{"compound": "SiH3(NiPr2) on clean NiAl(110)", "system": "non-dissociative adsorption, θ = 1.08 nm⁻²", "method": "vdW-DF2", "remark": "partly dissociated, with a bond stretched by over 18%", "d_min(H_ads-Ni_surf) [angstrom]": 1.60}